r²SCAN predicts that Mn3FeGe3 in No. 188 has a magnetization M of 0.00 Bohr magnetons per atom.

r²SCAN gives TiTa3C in No. 129 a magnetization M of 0.00 Bohr magnetons per atom.

r²SCAN+rVV10 predicts that MnGeS3 in P21 has a magnetization M of 0.00 Bohr magnetons per atom.

r²SCAN+rVV10 gives MgSiTeO5 in C2/c a magnetization M of 0.00 Bohr magnetons per atom.

r²SCAN+U+rVV10 gives Cu3Si4O10(OH)2 in No. 2 (remark: the magnetic order is undecided) a magnetization M of 0.05 Bohr magnetons per atom.

r²SCAN gives Ti2Nb3C in No. 2 a magnetization M of 0.00 Bohr magnetons per atom.

r²SCAN predicts that Ni2SiO4 in Pnma has a magnetization M of 0.00 Bohr magnetons per atom.

r²SCAN predicts that Li3Fe4As4 in No. 99 has a magnetization M of 0.00 Bohr magnetons per atom.

r²SCAN+rVV10 predicts that CsCl-type SrTe in Pm-3m has a magnetization M of 0.00 Bohr magnetons per atom.

r²SCAN+rVV10 gives IrTaO5 in No. 129 a magnetization M of 0.00 Bohr magnetons per atom.

r²SCAN predicts that TiWFe3Be in P63mc has a magnetization M of 0.00 Bohr magnetons per atom.

r²SCAN gives Ca3RhBi3 in R3c a magnetization M of 0.00 Bohr magnetons per atom.